r2SCAN+rVV10 gives LaSbO3 (P21/m) a density of 6.58 g/cm³.
r2SCAN predicts that Ca2Pt3Al4Ge (P-4m2) has a density of 7.43 g/cm³.